1. 4H-carborundum, Al-B pair (Al(Si)–B(Si)), 4H polytype, charge -1, Cs symmetry, local vibrational mode: the 3rd highest of 3, mostly of atoms other than the defect's B, in a phonon gap: r2SCAN share of the mode's kinetic energy (on a C 1.60 Å from the defect's B) 0.45, share of the mode's kinetic energy (on a C 1.66 Å from the defect's B) 0.12, share of the mode's kinetic energy (on a C 1.67 Å from the defect's B) 0.11, share of the mode's kinetic energy (on a nearby Al) 0.03